Computed values

| crystal | symmetry | functional | refractive index at 589 nm at 16° to the c axis | real part of the refractive index for E ∥ b at 589 nm | refractive index for 589 nm light polarised at an angle of 49° to the a-axis |
|---|---|---|---|---|---|
| monoclinic Rb₃NpF₆ | P2₁/c, #14 | r2SCAN shifted to the HSE06 gap | 1.46 | 1.46 | 1.49 |